DFT results

Ca8La8Mn7Fe8SiO48 (P1) by r2SCAN+U -> crystal density 5.65 g/cc, energy above the convex hull of competing phases 14 meV per atom